Simulation summary

When monoclinic SnGe₂O₆ in C2, monoclinic (C2 configuration, 33% heteroatomic pairs) is calculated with DFT-PBE, the E_f is -1.50 eV/atom.

We ran DFT-r2SCAN on rhombohedral Nb₃Mo₃Co₇ in R3m, rhombohedral and found that its E_f is 0.00 eV/atom.

We ran PET-MAD-S 1.6 (machine-learned potential) on trigonal Ge₂Al₂S₅ in P3̄m1, trigonal (remark: doubtful: it includes the strain energy of another functional's geometry) and found that its E_f is -0.72 eV/atom.

We ran PET-MAD-S 1.6+D3(BJ) (machine-learned potential) on monoclinic AsPN₂Br₄ in Cm, monoclinic and found that its E_f is -0.31 eV/atom.

We ran PBE+D3 on rhombohedral GaAl₇P₈ in R3m, rhombohedral and found that its E_f is -0.62 eV/atom.

When tetragonal PtPbSeTe in P4/mmm, tetragonal is calculated with DFT-r2SCAN, the E_f is -0.15 eV/atom.

We ran PET-MAD-S 1.6 (machine-learned potential) on tetragonal MgHg₄S₅ in I4̄, tetragonal and found that its E_f is -0.51 eV/atom.

When cubic SrCaTi₂O₆ in Fm3̄m, cubic is calculated with DFT-PBE (remark: doubtful: it includes the strain energy of another functional's geometry), the E_f is -3.08 eV/atom.

Experimentally, HfC (fcc metal sublattice, Fm-3m) has a formation enthalpy of -208 kJ/mol (298 K). When zincblende HfC is calculated with DFT-PBE, the E_f is -0.33 eV/atom.

When Cu2InScO4 in P-31m is calculated with DFT-PBEsol, the E_f is -1.74 eV/atom.

We ran PBE+U on monoclinic LiCrAs₂O₇ in C2, monoclinic and found that its E_f is -1.97 eV/atom.

We ran DFT-PBE on cubic VNiSi in F4̄3m, cubic and found that its E_f is -0.33 eV/atom.